Task: estimate the r2SCAN on HSE06 geometries result for the Ge_Si–O_i pair in low quartz (silicon(IV) oxide) (charge -1, spin 1/2, about C1 symmetry, nucleus: O with 1 Si at 1.79 Å, 1 Ge at 1.81 Å and 1 O at 2.04 Å, part of the defect, 2.04 Å from the atom with the most spin).
Answer: electric quadrupole interaction constant eQV_zz/h of O-17 7.04 MHz and Voronoi spin population of the atom 0.474 electrons